DFT results

PBEsol gives ScGeSe2I (I-4m2) ((001) plane strained biaxially by -2.4%, remaining dimensions unchanged) a ΔE vs. the undeformed cell of 9.859 meV/atom and a direction-averaged in-plane stress σip (positive for tension) of -2.368 GPa. PBE gives titanium dioxide (TiO2) (P3_121) (+1.5% uniaxial deformation along [0001]) a ΔE vs. the undeformed cell of 0.628 meV/atom and a uniaxial stress (+ tensile, − compressive) of 0.704 GPa. MACE-MPA-0 (machine-learned potential) gives GdYO2 (R3m) (under biaxial strain of -2% in the (0001) plane) a ΔE vs. the undeformed cell of 8.759 meV/atom and a direction-averaged in-plane stress σip (positive for tension) of -3.701 GPa. PBEsol predicts that Pd6AlBi (P4/mmm) (-1.5% uniaxial deformation along [001]) has a ΔE vs. the undeformed cell of 1.254 meV/atom and a uniaxial stress (+ tensile, − compressive) of -1.740 GPa. PBEsol gives ScMg2Se3F (P-6m2) (under biaxial strain of -3% in the (0001) plane) a ΔE vs. the undeformed cell of 20.29 meV/atom and a direction-averaged in-plane stress σip (positive for tension) of -6.191 GPa. PET-OMat-S (machine-learned potential) predicts that LiMnRhO4 (Imma) (+1% uniaxial strain along [100]) has a ΔE vs. the undeformed cell of 0.567 meV/atom and a uniaxial stress (+ tensile, − compressive) of 1.667 GPa. GFN1-xTB (tight binding) gives wurtzite gallium arsenide (P6_3mc) (-1.6% uniaxial deformation along [1-100]) a ΔE vs. the undeformed cell of 1.575 meV/atom and a uniaxial stress (+ tensile, − compressive) of -1.334 GPa. PBE predicts that indium arsenide (InAs) (ε = +1.5% along [111], all other strain components zero) has a ΔE vs. the undeformed cell of 1.837 meV/atom and a uniaxial stress (+ tensile, − compressive) of 1.349 GPa. PET-MAD-S 1.6 (machine-learned potential) predicts that a sheet of ordered NbSe1.5S0.5 (under an in-plane biaxial strain of +0.75%) has a ΔE vs. the undeformed cell of 1.311 meV/atom and a mean in-plane stress (σxx + σyy)/2 (negative in compression) of 0.801 N/m. PBE predicts that alpha-quartz SiO2 (P3221) (+1% uniaxial strain along [0001]) has a ΔE vs. the undeformed cell of 0.248 meV/atom and a uniaxial stress (+ tensile, − compressive) of 0.903 GPa. EAM (force field) gives AgCu (P3m1) (-1.5% biaxial strain in the (11-20) plane) a ΔE vs. the undeformed cell of 3.916 meV/atom and a direction-averaged in-plane stress σip (positive for tension) of -2.701 GPa. PBE gives MgSc6HfO12 (C2) (under biaxial strain of -1.5% in the (001) plane) a ΔE vs. the undeformed cell of 3.710 meV/atom and a direction-averaged in-plane stress σip (positive for tension) of -2.633 GPa.